cubic LaYAl2 (Fm-3m), Al-site Ni, 1 of 16 replaced
functional: r2SCAN+rVV10
density of states within about 0.4 eV of the Fermi energy: 0.494 states/eV per atom

Y4Pt4GaSn (P4/m)
functional: DFT (r2SCAN)
density of states within about 0.4 eV of the Fermi energy: 0.545 states/eV per atom